YScTaNbO8 (C2) by LAK (remark: doubtful: it includes the strain energy of another functional's geometry) → energy relative to the composition-weighted average of Y2TaNbO8 and Sc2TaNbO8 in their C2 forms 13.78 meV atom⁻¹